Simulation summary

compound & symmetry & case & functional & remark & net spin on all the Hf atoms [electrons] & net spin on all the O atoms [electrons] & net spin on all the Si atoms [electrons] & net spin on all the Ti atoms [electrons] \\
\hline
o-HfO2 & Pca2_1 & Ti_Hf–Si_Hf complex, charge +1, spin 1/2, about C1 symmetry & HSE06 & a lower, rearranged state exists; the electron may be partly the host's own & -0.01 & 1.03 & -0.01 & 0.00 \\